Computed values

We ran PBEsol on InH2F (space group #123) ((001) plane strained biaxially by -1.5%) and found that its a is 3.709 Å, its unit-cell edge length c is 4.308 Å, its density is 3.805 g cm⁻³, its mean NN distance is 1.929 Å, its shortest In nearest-neighbour distance is 1.855 Å and its longest In bond length in the first coordination shell is 1.855 Å. When ordered Pd2Ge0.5Si0.5 (space group #174) ((0001) plane strained biaxially by -1.5%) is calculated with r2SCAN, the a is 6.488 Å, the unit-cell edge length c is 7.162 Å, the density is 10.04 g cm⁻³, the mean NN distance is 2.476 Å, the shortest Ge nearest-neighbour distance is 2.429 Å and the longest Ge bond length in the first coordination shell is 2.754 Å. When VTiO4 (space group #3) is calculated with PBE, the a is 6.249 Å, the unit-cell edge length b is 5.709 Å, the unit-cell edge length c is 9.843 Å, the density is 2.310 g cm⁻³, the mean NN distance is 1.786 Å and the conventional unit cell angle β is 90.49 °. We ran PBE on ordered K0.5Li0.5HO (space group #6) and found that its a is 4.247 Å, its unit-cell edge length b is 3.609 Å, its unit-cell edge length c is 5.536 Å, its density is 1.650 g cm⁻³, its mean NN distance is 1.409 Å and its conventional unit cell angle β is 108.3 °. We ran r2SCAN on calcite-type iron(III) borate (spin-paired calculation) and found that its a is 4.491 Å, its unit-cell edge length c is 13.58 Å, its density is 4.817 g cm⁻³ and its mean NN distance is 1.488 Å. Measurements on FeBO3 (calcite structure, R-3c) find a = 4.626, c = 14.496 Å. Measurements on FeBO3 (trigonal, R-3c) find a density of 4.28 g/cm³ (298 K, X-ray density). We ran r2SCAN on η-Cu2In (space group P63/mmc) (at 2.5 GPa) and found that its a is 4.390 Å, its unit-cell edge length c is 5.257 Å, its density is 9.156 g cm⁻³, its mean NN distance is 2.566 Å, its shortest In nearest-neighbour distance is 2.535 Å and its longest In bond length in the first coordination shell is 2.855 Å. Experiment gives Cu2In (NiAs type, P63/mmc) at ambient pressure a = 4.29 Å (room-temperature phase). When ordered Ta0.75Nb0.25C (space group #221) is calculated with PBE, the a is 4.480 Å, the density is 12.62 g cm⁻³ and the mean NN distance is 2.240 Å. When ZrCS (space group C2/m) is calculated with PBE, the a is 8.024 Å, the unit-cell edge length b is 3.580 Å, the unit-cell edge length c is 6.753 Å, the density is 4.946 g cm⁻³, the mean NN distance is 1.919 Å and the conventional unit cell angle β is 110.5 °.